Q: What does r²SCAN give for orthorhombic Sr<sub>2</sub>Bi<sub>2</sub>S<sub>7</sub> in Imma?
A: The formation energy per atom is -0.84 eV/atom.